Formula  Case  Theory  Remark  Fractional soft-mode contribution to ε_ion along a  Soft-mode fraction of the ionic dielectric constant along b
perovskite BaTiO3  (110) film at 0% biaxial strain, space group R3m, pseudocubic axes a ≤ b  GGA-PBEsol  the same calculation in r2SCAN+rVV10 missed its lab check; the cell is polar, so this may be a frozen ferroelectric's response; r2SCAN+rVV10 missed a lab check of how strain shifts anatase's soft mode  0.29  0.29